crystal	symmetry	functional	result
Nb$_{3}$Mn$_{8}$Zn	Cm	r2SCAN meta-GGA	elastic modulus c$_{11}$ 205 GPa; elastic modulus c$_{12}$ 16.3 GPa; elastic modulus c$_{13}$ 44.8 GPa; elastic modulus c$_{22}$ 200 GPa; elastic modulus c$_{23}$ 21.7 GPa; elastic modulus c$_{33}$ 229 GPa
TlU$_{3}$O$_{9}$	Cmmm	HSE06 hybrid DFT	theoretical smallest direct band-gap energy E$_{g}$,dir 2.80 eV
K4EuP2S8	Ibam, no. 72	r²SCAN+rVV10	electron occupation of the 3p subshell per sulfur atom 4.7; occupied S 3p band centre relative to the VBM -4.28 eV
Ta$_{2}$NbMn	P4/mmm	r2SCAN meta-GGA	total DOS at the Fermi energy calculated with SOC 0.66 per eV per atom; cohesive energy per atom with spin-orbit coupling (SOC) 6.16 eV/atom
Sc$_{12}$PdIn$_{3}$	P4/mmm	r2SCAN meta-GGA	electron occupation of the 3d subshell per scandium atom 1.8; band center ε_3d − E$_{F}$ of occupied Sc states -1.09 eV; electron occupation of the 4d subshell per palladium atom 9.2; band center ε_4d − E$_{F}$ of occupied Pd states -3.32 eV; electron occupation of the 5s subshell per indium atom 1.3; band center ε_5s − E$_{F}$ of occupied In states -5.82 eV
Y$_{8}$CN$_{3}$S$_{3}$	R$\bar{3}$m	r2SCAN meta-GGA	reflectance at 450 nm 17 %; reflectance at 550 nm 24 %; reflectance at 633 nm 25 %; reflectance at 650 nm 27 %
C$_{19}$H$_{13}$Cl$_{2}$NO$_{2}$S	P$\bar{1}$	r²SCAN+rVV10	E above hull 267 meV per atom; crystal binding energy relative to isolated atoms 5.17 eV/atom; ρ 1.56 g/cm3
Ni$_{2}$FeTe$_{6}$	C2/m	r²SCAN+rVV10	mean Bader basin volume V$_{Bader}$ of Ni 12.6 Å3; mean Bader basin volume V$_{Bader}$ of Fe 12.1 Å3; mean Bader basin volume V$_{Bader}$ of Te 28.4 Å3
Hf$_{3}$Rh$_{4}$Ge$_{2}$Si$_{2}$	Immm	r2SCAN meta-GGA	CIELAB lightness L* 76; CIELAB a* 0.00; color parameter b* 0.00; chroma C* 1
Pt$_{7}$CuBi$_{2}$Sb$_{2}$	I4/mmm	r2SCAN meta-GGA	mean Bader basin volume V$_{Bader}$ of Pt 20.2 Å3; mean Bader basin volume V$_{Bader}$ of Cu 10.3 Å3; mean Bader basin volume V$_{Bader}$ of Bi 24.2 Å3; mean Bader basin volume V$_{Bader}$ of Sb 23.6 Å3
BaLaSe2	P63/mmc	r²SCAN+rVV10	V$_{zz}$(Ba) -5.88 ×10²¹ V/m²; (V$_{xx}$ − V$_{yy}$)/V$_{zz}$ at the Ba site 0.00; size of the Ba NMR quadrupolar coupling C$_{Q}$ 33.5 MHz; maximum barium nuclear quadrupole resonance (NQR) frequency 16.8 MHz; V$_{zz}$(La) 1.30 ×10²¹ V/m²; (V$_{xx}$ − V$_{yy}$)/V$_{zz}$ at the La site 0.00
La$_{2}$TiRh$_{4}$Si$_{3}$	P$\bar{4}$m2	r2SCAN meta-GGA	PDOS(E$_{F}$) of lanthanum 5d orbitals per eV per atom of La 0.59; PDOS(E$_{F}$) of lanthanum 4f orbitals per eV per atom of La 0.081; PDOS(E$_{F}$) of titanium 3d orbitals per eV per atom of Ti 1.10; PDOS(E$_{F}$) of rhodium 4d orbitals per eV per atom of Rh 0.31; PDOS(E$_{F}$) of silicon 3p orbitals per eV per atom of Si 0.33
Sr$_{3}$Ga$_{2}$	C2/c	r2SCAN meta-GGA	volume-specific absorption cross-section σ$_{abs}$/V of a small sphere in H₂O (400–700 nm) 30 μm²/μm³; volume-specific absorption cross-section σ$_{abs}$/V of a small sphere in H₂O (700–1350 nm) 6.2 μm²/μm³
TiPdZn6	Amm2	r2SCAN meta-GGA	Drude plasma energy ħΩ_p 2.61 eV; rms electron group velocity at E$_{F}$ 3.46 ×10⁵ m/s; ρλ 27.3 ×10⁻¹⁶ Ω m²; smallest intraband plasma frequency 2.17 eV; largest principal plasma frequency 2.94 eV; resistivity × MFP along the best axis 24.6 ×10⁻¹⁶ Ω m²
KAuS$_{5}$	Ibam	r²SCAN shifted to the HSE06 gap	static index of refraction (electronic only) 2.29; clamped-ion dielectric permittivity ε(∞) 5.24; refractive index at 589 nm 2.45; optical anisotropy Δn in the long-wavelength limit 0.366; Δn(589 nm) 0.490; direct absorption onset at α = 1 μm⁻¹ 2.77 eV
PtRhSnO$_{6}$	P4$_{2}$nm	r2SCAN meta-GGA	minimum Rh–O interatomic distance 1.97 Å; minimum Pt–O interatomic distance 1.99 Å; minimum Sn–O interatomic distance 2.03 Å